DFT results

We ran ωB97M-V/SMD//B3LYP-D4 on the aqueous cleavage of the Ge-Si bond of Ge(SiH3)3-SiH3 (a cluster model of SiGe) by water (helped by NH3) (3 further explicit waters, etchant at 1 mol/L, direct path with no adduct) (remark: this method missed its lab check) and found that its complexation free energy at 25 °C (reactant complex minus separated reactants) is 31.8 kJ/mol, its free energy of TS1 (forming Ge-O, breaking Ge-Si) relative to isolated reactants at 25 °C is 186.4 kJ/mol, its ΔG of the intermediate vs. separated reactants (bond broken, new group bound to the center, 25 °C) is 159.7 kJ/mol, its Gibbs free energy change from the isolated reactants to the second transition state (hydrogen transfer) at 25 °C is 171.5 kJ/mol and its ΔG of the product complex vs. separated reactants (25 °C) is 48.2 kJ/mol.

We ran LC-ωPBE-D3(BJ)/SMD//B3LYP-D4 on the aqueous reaction Si(NHSiH3)F2-NHSiH3 + H3PO4 + H3O⁺ (Si–N cleavage, silicon nitride cluster model) (1 M pre-complexed etchant, +3 explicit H2O, associative route) (remark: this method missed its lab check) and found that its complexation free energy at 25 °C (reactant complex minus separated reactants) is 32.6 kJ/mol, its G(TS1) − G(separated reactants) for Si–O formation at 25 °C is 50.6 kJ/mol, its Gibbs free energy at 25 °C of adduct intermediate Int1 referenced to the infinitely separated reactants is 10.6 kJ/mol, its second-intermediate free energy referenced to the free reactants (adduct, 25 °C) is -8.4 kJ/mol and its ΔG of the product complex vs. separated reactants (25 °C) is -47.4 kJ/mol.